DFT results

SnTaS3 (P1) was studied in r²SCAN+rVV10, where its ρ equals 5.83 g cm⁻³, its decomposition energy (negative if stable) equals 30 meV/atom, its cohesive energy equals 5.12 eV/atom and its Fermi-level density of states equals 0.36 per eV per atom. Within DFT (r2SCAN), Ca4SiTe2 (I-42d) is found to have a ρ of 3.61 g cm⁻³, a decomposition energy (negative if stable) of 59 meV/atom and a cohesive energy of 3.78 eV/atom. hexagonal tungsten bronze-type AlF3 was studied in DFT (r2SCAN), where its ρ equals 2.86 g cm⁻³, its decomposition energy (negative if stable) equals 8 meV/atom and its cohesive energy equals 5.42 eV/atom. When AlF3 (R-3c) is measured, the density is 3.197 g/cm³ (293 K) and the cohesive energy is 2067.5 kJ/mol (298.15 K, enthalpy of atomisation at 298 K). TaVBC (Cmcm, no. 63) was studied in DFT (PBEsol), where its ρ equals 10.54 g cm⁻³, its decomposition energy (negative if stable) equals 14 meV/atom and its Fermi-level density of states equals 0.71 per eV per atom. Within DFT (r2SCAN), CePmN2 (R-3m, no. 166) is found to have a ρ of 7.90 g cm⁻³, a decomposition energy (negative if stable) of -1 meV/atom and a Fermi-level density of states of 0.49 per eV per atom. Cr2B2P (C2/m, no. 12) was studied in DFT (r2SCAN), where its ρ equals 4.34 g cm⁻³, its decomposition energy (negative if stable) equals 255 meV/atom, its cohesive energy equals 4.76 eV/atom and its Fermi-level density of states equals 0.44 per eV per atom. Within r²SCAN+rVV10, Ag2Mg3Te4 (P-43m, no. 215) is found to have a ρ of 4.81 g cm⁻³, a decomposition energy (negative if stable) of 55 meV/atom and a cohesive energy of 3.07 eV/atom. Within r²SCAN+rVV10, Y5Rh2Pt2 (Pnma, no. 62) is found to have a ρ of 8.58 g cm⁻³, a decomposition energy (negative if stable) of 10 meV/atom, a cohesive energy of 6.04 eV/atom and a Fermi-level density of states of 0.57 per eV per atom. Within DFT (r2SCAN), Ca3Nb4O12F2 (C2/c, no. 15) is found to have a ρ of 4.51 g cm⁻³, a decomposition energy (negative if stable) of 4 meV/atom and a cohesive energy of 6.51 eV/atom. Within DFT (PBEsol), Si5O4N4 (Pmc21, no. 26) is found to have a ρ of 2.75 g cm⁻³ and a decomposition energy (negative if stable) of 5 meV/atom. Within DFT (r2SCAN), ScHfCN (P4/mmm, no. 123) is found to have a ρ of 8.65 g cm⁻³, a decomposition energy (negative if stable) of 42 meV/atom, a cohesive energy of 7.31 eV/atom and a Fermi-level density of states of 0.06 per eV per atom. Within DFT (r2SCAN), HfGa (Cmcm, no. 63) is found to have a ρ of 11.20 g cm⁻³, a decomposition energy (negative if stable) of -40 meV/atom, a cohesive energy of 5.24 eV/atom and a Fermi-level density of states of 0.45 per eV per atom. Cu3S4 (Fd-3m, no. 227) was studied in DFT (r2SCAN), where its ρ equals 4.61 g cm⁻³, its decomposition energy (negative if stable) equals 154 meV/atom, its cohesive energy equals 3.45 eV/atom and its Fermi-level density of states equals 0.87 per eV per atom. Within r²SCAN+U+rVV10, LiCuO2 (P-1) (no spin) is found to have a ρ of 4.50 g cm⁻³. Ca7Al4Ge6 (C2/m, no. 12) was studied in DFT (r2SCAN), where its ρ equals 3.31 g cm⁻³, its decomposition energy (negative if stable) equals 39 meV/atom, its cohesive energy equals 3.67 eV/atom and its Fermi-level density of states equals 0.22 per eV per atom. Within r²SCAN+rVV10, HgIn2S4 (R3m, no. 160) is found to have a ρ of 5.70 g cm⁻³, a decomposition energy (negative if stable) of 58 meV/atom and a cohesive energy of 3.21 eV/atom. Experimentally, HgIn2S4 (spinel, Fd-3m) has a density of 5.815 g/cm³ (X-ray density). NaHf5Ta3Sb4S24 (P312, no. 149) was studied in DFT (r2SCAN), where its ρ equals 4.86 g cm⁻³ and its cohesive energy equals 4.89 eV/atom. Within r²SCAN+U, NiAl2GeO6 (P-3m1, no. 164) is found to have a ρ of 4.81 g cm⁻³ and a decomposition energy (negative if stable) of 116 meV/atom. Within DFT (r2SCAN), BiScO3 (Pnma, no. 62) is found to have a ρ of 7.32 g cm⁻³ and a cohesive energy of 5.51 eV/atom. Within r²SCAN+rVV10, ordered MgSe0.75S0.25 (Cmmm, no. 65) is found to have a ρ of 3.90 g cm⁻³, a decomposition energy (negative if stable) of 12 meV/atom and a cohesive energy of 3.82 eV/atom. Within r²SCAN+U, MgNi2O3 (Immm) is found to have a ρ of 5.72 g cm⁻³ and a decomposition energy (negative if stable) of 3 meV/atom. B2 CsI was studied in r²SCAN+rVV10, where its ρ equals 4.62 g cm⁻³ and its cohesive energy equals 2.92 eV/atom. In experiments on it, the density is 4.51 g/cm³ (cubic, 298 K) and the cohesive energy is 2.75 eV per atom (eight-coordinate structure). Within DFT (r2SCAN), Ba3Sr2Sc4NbO13 (P2/m, no. 10) is found to have a ρ of 5.21 g cm⁻³, a decomposition energy (negative if stable) of 57 meV/atom, a cohesive energy of 6.37 eV/atom and a Fermi-level density of states of 0.04 per eV per atom. LiAgZn2Si2O6(OH)2 (P1, no. 1) was studied in r²SCAN+D4, where its ρ equals 4.16 g cm⁻³ and its decomposition energy (negative if stable) equals 80 meV/atom.